Calculated properties

Q: What does r²SCAN+rVV10 with HSE06 band edges give for a monoclinic AlGa$_3$N$_4$(010) [wurtzite (11-20)]/orthorhombic TaVO$_5$(100) heterostructure?
A: The valence-band offset (AlGa$_3$N$_4$ minus TaVO$_5$) is 1.92 eV and the conduction-band offset (AlGa$_3$N$_4$ minus TaVO$_5$) is 2.16 eV.